DFT results

We ran r²SCAN on YPtAl2(100) surface (space group Cmcm) (outermost layer YPtAl2, subsurface YPtAl2) and found that its work function φ is 4.18 eV.
When the (Al(Ga)–F(i)) defect complex in InGaZnO4 (space group P2/m) (ordered alloy structure) is calculated with r²SCAN (remark: Al_Ga–F_i can rearrange into a lower defect; F_i can rearrange into a lower defect), the binding energy for Al(Ga)^{×} + F(i)^{••} -> (Al(Ga)-F(i))^{••} (positive = bound) is 0.12 eV, the binding energy for Al(Ga)^{×} + F(i)^{×} -> (Al(Ga)-F(i))^{×} (positive = bound) is 0.18 eV and the binding energy for Al(Ga)^{×} + F(i)′ -> (Al(Ga)-F(i))′ (positive = bound) is 0.13 eV.